Simulation summary

When InAuBa₂ in P4/mmm is calculated with r2SCAN, the modulus of the indium nuclear quadrupole coupling e²Qq/h is 114 MHz and the highest NQR transition frequency for In is 18.9 MHz. We ran r2SCAN on Sr2Pd4GeAs3 in P-4m2 and found that its modulus of the germanium nuclear quadrupole coupling e²Qq/h is 55.4 MHz and its highest NQR transition frequency for Ge is 9.23 MHz.